Computed values

- Ba3Ta2VO9 (space group P-3m1): r2SCAN+U effective hole mass parallel to the ab plane 1.8 m₀, hole effective mass along the c axis 32 m₀